When thermal ALD cycle RhCl3/purge/HI/purge/H2/purge for Rh growth on Rh(111) (doses: 10 Pa for 2 s then 100 Pa for 10 s then 100 Pa for 10 s, with 5 s purges) is calculated with a mean-field microkinetic model on RPBE//rev-vdW-DF2 (worse than guessing on published processes) (remark: this model missed its lab check; unlimited, CVD-like growth from an endless supply of gas), the net growth per cycle of rhodium at a deposition temperature of 200 °C is 3.4 atoms/nm², the net growth per cycle of rhodium at a deposition temperature of 300 °C is 42 atoms/nm² and the net growth per cycle of rhodium at a deposition temperature of 400 °C is 960 atoms/nm².